Calculated properties

Within binary-encounter-Bethe (BEB) theory on G0W0 levels//ωB97X-D3(BJ), gaseous C2H5 (name: ethyl radical) (remark: not checked against measurements) is found to have a 10 eV total electron ionisation (EI) cross-section of 0.129 Å², a 12 eV total electron ionisation (EI) cross-section of 0.317 Å², a 15 eV total electron ionisation (EI) cross-section of 0.760 Å², a 20 eV total electron ionisation (EI) cross-section of 2.12 Å², a 30 eV total electron ionisation (EI) cross-section of 4.19 Å² and a 50 eV total electron ionisation (EI) cross-section of 5.83 Å².
OH on AlN(0001) with F:top-Al = 3:4 (molecular adsorbate, areal density 1.00 nm⁻²) was studied in rev-vdW-DF2//r2SCAN+rVV10 (remark: not checked against measurements; the slab has an unscreened polarization field; a bond of the surface opens), where its adsorption energy E$_{ads}$ (negative = exothermic) equals -2.43 eV.